crystal, space group, system, functional, remark, result
"rearranged form of bare β-Ga2O3(010), after adsorbing 7.3 H per nm²", -, "reaction 1/2 H2(g) → H(surface), 1.37 nm² cell", RPBE//r2SCAN+rVV10, "not checked against measurements; a rebuilt layer, which a real surface needn't reach", mean reaction energy (from zero up to this coverage) -0.34 eV; mean reaction energy (from 2.9 per nm² up to this coverage) -0.28 eV
B substituting for one Ti atom 0.6 Å beneath the Si/Ti-terminated (131) surface of C54 TiSi2, -, "indexed with a < b < c, B off-site after relaxation", r2SCAN+rVV10 on rescaled rev-vdW-DF2 geometries, "the same calculation in rev-vdW-DF2 missed its lab check on pure metals; metastable, as a structure with a displaced host atom lies over 1 eV lower", "substitution energy (B taken from gaseous BH3 minus 3/2 H2, Ti returned to solid Ti) 2.95 eV"
bare Mo(110), -, "C atom (in C11H13Hf; bonded to 2 C and Hf, and to 2 Mo of the surface) of reacted HfCp2Me2 (split into C11H13Hf (on Mo) and CH3 (on Mo)), coverage 0.89 per nm²", PBEsol ΔSCF on r2SCAN+rVV10 geometries, "its lab check passed, but had no case like this; other products may be lower", "core-level C 1s binding energy (from the Fermi level, calibrated to one measured line) 284.32 eV"
aqueous [Ce(C4H4O6)(H2O)6]²⁺, -, "square antiprismatic, singlet, ligand bound by 1 alcohol O and 1 carboxyl O, protonated at alcohol O and carboxyl O; ligand, in any protonation state: L-tartrate", B3LYP-D4/C-PCM with no outer waters, -, O-H bond length of the most positive H 0.971 Å; zero-point energy 619.5 kJ/mol; coordination number of Ce 8
CCHCHCCHC* → CCHCHC* + CHC* on Ru(0001), -, -, RPBE//rev-vdW-DF2, not checked against measurements, reaction energy (each species adsorbed separately) -0.05 eV
amorphous Si3N4 with 4.3 NH2 and 4.3 NH per nm², -, "tetrakis(tert-butoxo)hafnium adsorbed on a full inhibitor layer of butanal (bound by butanal → C4H8O*; 0.9 per nm²), 1.16 nm² cell", transition-state theory on optB88-vdW//r2SCAN+rVV10, not checked against measurements; crowded by its periodic images; one patch of a glass that a learned potential made; the slab has a lower form; with estimated vibrations, Arrhenius activation energy of molecular desorption (250 °C) 1.75 eV; log10 of the rate constant of molecular desorption in s⁻¹ (150 °C) 0.0; log10 of the rate constant of molecular desorption in s⁻¹ (250 °C) 4.0; log10 of the rate constant of molecular desorption in s⁻¹ (350 °C) 6.7
gas-phase abstraction Ru(PhEt)(chd) + H → Ru(cyclo[C(CH2CH2)CHCHCHCHCH])(chd) + H2, -, "PhEt: ethylbenzene, chd: 1,3-cyclohexadiene", PW6B95-D3(BJ)//ωB97X-D3(BJ), the same calculation in ωB97M-V missed its lab check on transition metals' reaction enthalpies, reaction enthalpy at 298 K -12.4 kJ/mol
Ta (tantalum), No. 229, "F–vacancy complex, equilibrium vacancies, 1 bar HF + 1 bar H2, compound formation excluded", r2SCAN+rVV10 on rescaled r2SCAN geometries, not checked against measurements, log10 of the solubility in F atoms per host atom (100 °C) -31.8; log10 of the solubility in F atoms per host atom (400 °C) -19.2; log10 of the solubility in F atoms per host atom (800 °C) -13.2
RhSi, Pnma, interstitial Rh, r²SCAN, may depend on the cell's size, relaxation volume (192-site supercell) 19.6 Å³; distance from the defect atom to the nearest Si atom 2.20 Å; Bader charge of the Rh defect atom -1.63 e
gaseous GeO2, -, name: germanium dioxide, CCSD(T)//ωB97X-D3(BJ), not checked against measurements, adiabatic ionization energy 11.97 eV; vertical electron affinity 1.12 eV; adiabatic electron affinity 2.03 eV; anion vertical detachment energy 2.83 eV
ZnInGaO4 (indium gallium zinc oxide), No. 160, "N atom occupying an O lattice site (NO), 3a site, CN = 3 (Ga), d_avg = 1.91 Å", r²SCAN, -, "distance from the N atom to its nearest neighbour, Ga (charge +1) 1.95 Å; displacement of the N atom from the lattice site (charge +1) 0.24 Å; distance from the N atom to its nearest neighbour, Ga (charge 0) 1.93 Å; displacement of the N atom from the lattice site (charge 0) 0.04 Å; distance from the N atom to its nearest neighbour, Ga (charge -1) 1.87 Å; displacement of the N atom from the lattice site (charge -1) 0.09 Å"
gas-phase ion-pair formation e⁻ + SiMe2F2 → SiMe2F⁺ + F⁻ + e⁻, -, -, B2GP-PLYP-D3(BJ)//ωB97X-D3(BJ), not checked against measurements, thermochemical threshold energy at 0 K 10.32 eV
amorphous 1:3:6 indium-gallium-zinc oxide, -, "O atom (bonded to 2 In, 1 Ga and 1 Zn; 3.75 Å from the defect) at interstitial H (charge +1; as a hydroxyl; nearest metals Ga at 2.4 Å, In at 2.6 Å, In at 2.6 Å, Zn at 2.7 Å and Zn at 2.9 Å)", LAK on r2SCAN geometries, such values missed their lab check; a learned potential made the glass, quadrupole coupling C_Q of ¹⁷O 4.92 MHz
the gas-phase reaction Zn(OtBu)2 + H2S → Zn(OtBu)(SH) + tBuOH, -, -, r2SCAN-D4//PBE0-D3(BJ), not checked against measurements; the reactants first form a complex; the barrier from the reactants' complex may be much higher, "activation enthalpy at 298 K (one step, from separated reactants) -28.5 kJ/mol"
surface reaction CH3N(CH3)CH2CN(CH3)CH3(ads) + O(ads) → CH3N(CH2)CH2CN(CH3)CH3(ads) + OH(ads) on Ni(111), -, -, r2SCAN+rVV10//rev-vdW-DF2, not checked against measurements, reaction energy (each species adsorbed separately) -0.02 eV
clean (110) surface of tungsten, -, "MoF6 adsorbed on a full inhibitor layer of aniline (bound by aniline → C6H6N* + ½ H2; 2.0 per nm²), in-plane cell area 1.48 nm², pressure of the gas 10 Pa", transition-state theory on r2SCAN+rVV10, not checked against measurements; with estimated vibrations, "log10 of the equilibrium fractional coverage by the intact molecule, ignoring reactions (400 °C) 0.0"
"La-doped, O-deficient tetragonal ZrO2 (P42/nmc) with La on 6.25% of cation sites and compensating vacancies on 1.56% of O sites", -, "0 GPa, Zr30La2O63 quasirandom supercell, single configuration", r2SCAN+rVV10, this method missed its lab check, energy relative to the polar Pca21 phase 0.3 meV per formula unit
Pd4Lu3, No. 148, geometry optimized at the r²SCAN level, r²SCAN, -, mean Fermi velocity 5.14 ×10⁵ m/s
charge-compensated La/Si co-doped polar orthorhombic Hf0.5Zr0.5O2 (Pca2_1) with La on 12.5% and Si on 6.25% of cation sites and vacancies on 3.12% of O sites, -, "zero stress, single Hf13Zr13La4Si2O62 SQS, single domain, axis 1 ∥ long axis, axis 3 ∥ P (fluorite reference)", r2SCAN+rVV10, -, clamped-ion elastic constant C33 414 GPa
diamond cubic Si, Fd-3m, "interstitial Tc, charge 0, spin 1/2, about D2d symmetry, nucleus: Si with 4 Si at 2.33 to 2.39 Å and 1 Tc at 2.45 Å, 2.45 Å from the atom with the most spin, mean of 4 alike", DD-PBE0 on HSE06 geometries, sensitive to the k-mesh; the isotropic part lacks core polarization, isotropic ²⁹Si hyperfine coupling a -4.58 MHz; axial ²⁹Si hyperfine coupling b (A∥ = a + 2b) -8.79 MHz
CsCl-type AlSc, -, -, r2SCAN + Boltzmann transport, this method missed its lab check, "electron mean free path at 295 K, as ρλ over the phonon-limited resistivity 13.6 nm; current-weighted electron mean free path at 295 K 13.9 nm"
cyclo[CH(SiI3)CHCHCHCH] ring adsorbed on Si-terminated IrSi(011) (b < a < c setting), -, -, rev-vdW-DF2, this method missed its lab check, "adsorption energy (negative if bound) -1.96 eV; formation energy (against HI(g), SiH4(g), CH4(g) and H2(g)) 1.85 eV"
amorphous In2O3, -, "O atom (bonded to 3 In; 2.67 Å from the defect) at interstitial H (charge +1; as a hydroxyl; nearest metals In at 2.6 Å, In at 2.6 Å, In at 2.7 Å, In at 3.1 Å and In at 3.3 Å)", HSE06 on r2SCAN geometries, such values missed their lab check; a learned potential made the glass, quadrupole coupling C_Q of ¹⁷O 4.87 MHz
α-cristobalite SiO2(101) surface with 4.9 single silanol groups per nm², -, "C atom (in C9H17HfN2O3; bonded to H and 2 C; C-C 1.34 to 1.49 Å) of the adsorbed product of the step O-Hf(C5H5)(NMe2)2* + O3 → O-Hf(NMe2)2(C5H5O3)* (earlier: HfCp(NMe2)3 binds at O-H and loses NMe2 as HNMe2), surface coverage 0.61 nm⁻²", HSE06 ΔSCF on r2SCAN+rVV10 geometries, "its lab check passed, but had no case like this; the product may have lower forms", "core-level C 1s binding energy (from the vacuum level of the adsorbate-free surface, calibrated to one measured line) 289.38 eV"